{"formula": "VW2Si6(010) slab", "sg": "Immm", "case": "15.6 Å film", "xc": "DFT (PBEsol)", "density of states within about 0.2 eV of the Fermi level [states/eV per atom]": 0.547}
{"formula": "Y3PtAl3Ge2", "sg": "P-62m", "xc": "r2SCAN+D3(BJ)+SOC", "density of states within about 0.2 eV of the Fermi level [states/eV per atom]": 0.391}
{"formula": "ThCo2P2", "sg": "P4/nmm", "xc": "DFT-LDA", "density of states within about 0.2 eV of the Fermi level [states/eV per atom]": 0.383, "spin polarisation near the Fermi level [%]": 7.93, "largest spin moment on one atom [μB]": 0.598}
{"formula": "BiMnSe3(100) slab", "sg": "P21/m", "case": "12.0 Å film", "xc": "DFT-LDA", "density of states within about 0.2 eV of the Fermi level [states/eV per atom]": 0.463, "spin polarisation near the Fermi level [%]": 8.33, "largest spin moment on one atom [μB]": 3.957}
{"formula": "Rh2InSn(100) slab", "sg": "I4/mmm", "case": "8.7 Å film", "xc": "DFT (PBEsol)", "density of states within about 0.2 eV of the Fermi level [states/eV per atom]": 0.570}
{"formula": "Ta3VW4", "sg": "P4/mmm", "case": "(110) surface, 11.2 Å film", "xc": "HSE06 hybrid DFT", "remark": "doubtful", "density of states within about 0.2 eV of the Fermi level [states/eV per atom]": 0.692}
{"formula": "MnCoZn2", "sg": "I4/mmm", "xc": "DFT-LDA", "density of states within about 0.2 eV of the Fermi level [states/eV per atom]": 0.535, "mean Fermi velocity [10⁵ m/s]": 4.337, "spin polarisation near the Fermi level [%]": -30.48, "largest spin moment on one atom [μB]": 3.218}
{"formula": "HfZrCoAs", "case": "film, in (100) orientation,, about 10 Å thick (on the ordered crystal's own axes), with Sb for the outermost As", "xc": "HSEsol", "density of states within about 0.2 eV of the Fermi level [states/eV per atom]": 0.542}
{"formula": "ordered W0.25Mo0.75C(100) slab", "sg": "Pmn21", "case": "7.2 Å film", "xc": "DFT (PBEsol)", "remark": "doubtful: the k-mesh, or the interpolation on it, may be too coarse", "density of states within about 0.2 eV of the Fermi level [states/eV per atom]": 0.408}
{"formula": "PdAu4Ag4(001) slab", "sg": "I4/mmm", "case": "6.0 Å film", "xc": "optPBE-vdW", "remark": "doubtful: the k-mesh, or the interpolation on it, may be too coarse", "density of states within about 0.2 eV of the Fermi level [states/eV per atom]": 0.326}
{"formula": "Ag2CuAl2(11-20) slab", "sg": "R3m", "case": "4.3 Å film", "xc": "r2SCAN meta-GGA", "remark": "doubtful", "density of states within about 0.2 eV of the Fermi level [states/eV per atom]": 0.477}
{"formula": "MgY5Sc4(101) slab", "sg": "P4/mmm", "case": "10.2 Å film", "xc": "HSEsol", "density of states within about 0.2 eV of the Fermi level [states/eV per atom]": 1.146}